First-principles data

When orthorhombic Y6Rh2Ag (space group Immm) is calculated with r²SCAN, the calculated band gap is 0.00 eV. We ran r²SCAN on orthorhombic YbMn2 (space group Ama2) and found that its calculated band gap is 0.00 eV. When triclinic C12H12Cu3N8 (space group P-1) is calculated with HSE, the calculated band gap is 3.05 eV. When C12H17ClFNO (space group P21) is calculated with HSE, the calculated band gap is 5.20 eV. When tetragonal CaCu2Au4 (space group I4/mmm) is calculated with HSE, the calculated band gap is 0.00 eV. We ran r²SCAN on orthorhombic Y3Mg11 (space group Immm) and found that its calculated band gap is 0.00 eV. When monoclinic MnBrCl (space group C2/m) is calculated with HSE, the calculated band gap is 4.49 eV. When LiZrSbS4 (space group Imma) is calculated with HSE, the calculated band gap is 0.98 eV.